* β-gallium(III) oxide, interstitial N (N_{i}) diffusion, charge state +1, unpaired electrons: 2: HSE06 (remark: If the spin changes on the way, to 0 unpaired electrons, the barrier in r2SCAN could be as low as 1.16 eV, or lower if opposite spins part; If the spin changes on the way, to 0 unpaired electrons, the barrier in HSE06 could be as low as 1.17 eV, or lower if opposite spins part; In r2SCAN, in the smaller cell, this record's own spin lies at only 1.11 eV at the highest saddle of the path with 0 unpaired electrons; this method missed its lab check) activation energy for migration along [0 1 0] 2.11 eV